First-principles data

* Au1 F1 Hg1 Te1 [P21/m, no. 11]: r²SCAN density ρ 8.93 g/cm^3, energy relative to competing phases 136 meV per atom, cohesive energy per atom 2.40 eV atom⁻¹
* Be1 Cu2 Ge1 Te4 [I-4, no. 82]: r²SCAN density ρ 5.83 g/cm^3, energy relative to competing phases 9 meV per atom, cohesive energy per atom 3.27 eV atom⁻¹
* Fe6 Ge4 Li1 [R-3m, no. 166]: r²SCAN density ρ 7.27 g/cm^3, energy relative to competing phases 0 meV per atom, cohesive energy per atom 4.21 eV atom⁻¹, DOS at the Fermi level 0.34 per eV per atom [observed: Fe6 Ge4 Li1 (monoclinic, C2/m): density 7.1 g/cm³ (directly measured, not X-ray density)]
* MgCd2ZnTe4 [I-4]: r2SCAN+rVV10 density ρ 5.23 g/cm^3, energy relative to competing phases 7 meV per atom, cohesive energy per atom 2.65 eV atom⁻¹